Calculated properties

crystal; symmetry; system; method; result
tetragonal ordered In₀.₅Ga₀.₅Bi; I4̄2d, #122; -; PBEsol; heat of formation 0.1 eV/atom
trigonal Sc₂C; P3̄m1, #164; La substitutional on Sc, substitution level 1/18; HSE06; density of states within about 0.4 eV of the Fermi energy 0.563 states/eV per atom
tetragonal Ti₄NiGe₃; I4/mcm, #140; -; PET-OMat-S (machine-learned potential); "elastic constant C44 48.04 GPa; ν (Hill average) 0.279; vL (polycrystal) 6.055 km/s; speed of sound (shear waves, polycrystal) 3.352 km/s; ΘD (elastic) 449.1 K"
tetragonal TiCrAl₆; P4/mmm, #123; neutral antisite Cr on the Al sublattice (next to 8 Al, 2 Cr and 2 Ti), supercell size: 32 atoms; PBEsol; "mean outward relaxation of the nearest neighbours around the defect -0.047 Å; largest displacement magnitude among host-lattice atoms 0.137 Å"